Crystal	Space group	Case	Method	Energy of formation [eV/atom]
Sn2OS3	C2/m	-	r²SCAN+rVV10	-0.8
GeSe2S	P21/c	-	DFT (r2SCAN)	-0.2
LiMnF4	I41md	-	r²SCAN+U	-2.9
NiCoIr2O6	P21/m	-	r²SCAN+U	-1.0
ZrMnYCaO6	Cc, monoclinic	-	DFT (r2SCAN)	-3.3
CuGeC	P3, trigonal	-	DFT (r2SCAN)	0.1
Sr3SnO4	P21/m	-	DFT (r2SCAN)	-2.6
NiCu3O4	Pmma, orthorhombic	-	r²SCAN+U	-0.9
ReBr2Cl2	Fdd2	-	r²SCAN+rVV10	-0.6
Al5Os8Re2Ta5	I4/m, tetragonal	-	DFT (r2SCAN)	-0.6
CuLuO3	P63cm, hexagonal	-	r²SCAN+U	-2.2
NiKO2	P41212, tetragonal	-	hybrid DFT (HSE06)	-1.2
Nb6Si5	Ibam, orthorhombic	NM calculation	DFT (r2SCAN)	-0.6
Y2Mn2O5	Pbam	-	r²SCAN+U	-3.0
Ga2Mn3CrHf6N2	Imma, orthorhombic	-	DFT (r2SCAN)	-0.8
Mn7F12	R-3, rhombohedral	-	hybrid DFT (HSE06)	-2.6